[DFT (r2SCAN)] monoclinic HfO2 (space group P21/c, monoclinic), C(i), charge +4, C1 symmetry, local vibrational mode: the highest of 4 (remark: the structure may be metastable in r2SCAN): mode kinetic energy fraction on the defect C = 0.80, fraction of the mode's kinetic energy on an O atom 1.39 Å from the defect's C (larger fraction of 2 such atoms) = 0.10, proportion of the vibrational mode's kinetic energy carried by an O neighbour 1.39 Å away from the C of the defect (lesser share of 2 such neighbours) = 0.03, fraction of the mode's kinetic energy on one O atom 1.40 Å from the defect C atom = 0.03, fraction of the mode's kinetic energy on one O atom 1.43 Å from the defect C atom = 0.02
[DFT (r2SCAN)] β-Si3N4 (space group P63/m), C on Si's site next to P on Si's site, charge -3, C1 symmetry, local vibrational mode: the 5th highest of 5 found about its light atoms, in a phonon gap (remark: the defect has a further local mode, which wasn't calculated; further local modes may be missing; may lie within the host's longitudinal optical band): fraction of the mode's kinetic energy on one N atom 1.50 Å from the defect C atom = 0.23, fraction of the mode's kinetic energy on a Si atom 1.91 Å from the defect's C atom = 0.13, mode kinetic energy fraction on the defect C = 0.10, fraction of the mode's kinetic energy on one N atom 1.54 Å from the defect C atom = 0.09, kinetic energy fraction of the mode localized on a N atom near the defect = 0.04, kinetic energy fraction of the mode localized on a Si atom near the defect = 0.03
[DFT (r2SCAN)] monoclinic ZnGaInO4 (space group P2/m, monoclinic), (Si(Ga) + Li(Zn)) complex, Ga and Zn ordered in rows, charge 0, C1 symmetry, local vibrational mode: the 2nd highest of 4: mode kinetic energy fraction on the defect Si = 0.39, fraction of the mode's kinetic energy on an O atom 1.64 Å from the defect's Si (larger fraction of 2 such atoms) = 0.33, proportion of the vibrational mode's kinetic energy carried by an O neighbour 1.64 Å away from the Si of the defect (lesser share of 2 such neighbours) = 0.14, fraction of the mode's kinetic energy on one O atom 1.67 Å from the defect Si atom = 0.10
[DFT (r2SCAN)] monoclinic Ga2O3, (H(i) + H(i)) complex, charge 0, Cs symmetry, local vibrational mode: the 4th highest of 4, mainly a rattling of the whole H2 molecule (remark: the structure may be metastable in r2SCAN; may lie within the host's longitudinal optical band): fractional contribution to the mode's kinetic energy from the defect's other hydrogen atom = 0.50, proportion of the vibrational mode's kinetic energy carried by one atom of the defect's hydrogen pair = 0.33
[DFT (r2SCAN)] monoclinic ZrO2 (space group P21/c), N on O's site next to interstitial H, charge +2, at a 3-fold site of O, C1 symmetry, local vibrational mode: the 2nd highest of 3, a bend or wag of H across its bond to N: mode kinetic energy fraction on the defect H = 0.92, mode kinetic energy fraction on the defect N = 0.04, fraction of the mode's kinetic energy on one O atom 1.48 Å from the defect N atom = 0.04
[DFT (r2SCAN)] Si2N2O (space group Cmc21), O on N's site next to interstitial H, charge 0, C1 symmetry, local vibrational mode: the 2nd highest of 2, a bend or wag of H across its bond to Si, in a phonon gap: mode kinetic energy fraction on the defect H = 0.43, fraction of the mode's kinetic energy on a Si atom 1.46 Å from the defect's H atom = 0.17, fractional contribution of a nearby nitrogen atom to the kinetic energy of the mode (greater of 2 such contributions) = 0.11, modal KE fraction (nearby N, lower value of 2) = 0.10
[DFT (r2SCAN)] α-quartz SiO2 (space group P3221), C on Si's site, charge 0, C2 symmetry, local vibrational mode: the 6th highest of 6, in a phonon gap (remark: may lie within the host's longitudinal optical band): fraction of the mode's kinetic energy on an O atom 1.40 Å from the defect's C (larger fraction of 2 such atoms) = 0.17, proportion of the vibrational mode's kinetic energy carried by an O neighbour 1.40 Å away from the C of the defect (lesser share of 2 such neighbours) = 0.17, mode kinetic energy fraction on the defect C = 0.13, squared amplitude of the normalised mass-weighted eigenvector on a nearby Si atom (highest value among 4 such atoms) = 0.11, fraction of the mode's kinetic energy on a nearby Si atom (2nd largest contribution among 4 such atoms) = 0.11, fraction of the mode's kinetic energy on an O atom 1.38 Å from the defect's C (larger fraction of 2 such atoms) = 0.08
[DFT (r2SCAN)] 2H-AlN, (H(i) + H(i)) complex, charge 0, C3v symmetry, local vibrational mode: the 2nd highest of 3, a rattling of H2 mixed with its rotation, which is far from harmonic, 2-fold degenerate: fractional contribution to the mode's kinetic energy from the defect's other hydrogen atom = 0.91, proportion of the vibrational mode's kinetic energy carried by one atom of the defect's hydrogen pair = 0.05